Computed values

Within hybrid DFT (HSE06), the (11-20) surface of LaAg8Te6 in R-3 (7.6 Å film) (remark: doubtful: it includes the strain energy of another functional's geometry) is found to have a γ_surf of 0.3 J/m^2.
The (100) facet of Co2CsP2 in I4/mmm (3.6 Å thick film) was studied in MACE-MPA-0 (machine-learned potential), where its γ_surf equals 1.0 J/m^2.